First-principles data

Compound	Space group	Case	Functional	Remark	Principal fluorine-19 hyperfine coupling closest to zero [MHz]	Principal fluorine-19 hyperfine coupling of intermediate magnitude [MHz]	Principal value of A(¹⁹F) with the largest magnitude [MHz]	Core-polarisation correction to a_iso(¹⁹F) [MHz]
α-Al2O3	R-3c	Ca on Al's site next to F on O's site, charge +2, spin 1, about C1 symmetry, nucleus: F with 2 Al at 1.84 to 2.01 Å and 1 Ca at 2.10 Å, part of the defect, 5.7 Å from the atom with the most spin	HSE06	in a test radical the isotropic part was over 25% off the all-electron value	0.54	-0.73	-1.77	0.06
rutile TiO2	P42/mnm	F on O's site next to F on O's site, charge 0, spin 1, about C2 symmetry, nucleus: F with 3 Ti at 2.12 to 2.14 Å, part of the defect, 4.06 Å from the atom with the most spin, mean of 2 alike	HSE06	in a test radical the isotropic part was over 25% off the all-electron value	-0.48	-0.52	0.97	0.03
4H-silicon carbide	P6₃mc	boron–fluorine complex (B_C–Fᵢ), 4H polytype, charge -1, spin 1/2, on the quasi-cubic site of C, about Cs symmetry, nucleus: F with 3 Si at 1.88 to 1.93 Å and 1 B at 2.14 Å, part of the defect, 2.14 Å from the atom with the most spin	HSE06	this charge is never the stable one; in a test radical the isotropic part was over 25% off the all-electron value	195	203	824	-146
hexagonal germanium dioxide	-	aluminum–fluorine complex (Al_Ge–F_O), charge +1, spin 1/2, about C1 symmetry, nucleus: F with 1 Al at 1.77 Å and 1 Ge at 1.88 Å, part of the defect, 2.87 Å from the atom with the most spin	HSE06	HSE06, which gave the structure, may spread the hole too far; in a test radical the isotropic part was over 25% off the all-electron value	-6.09	-8.74	-10.8	0.45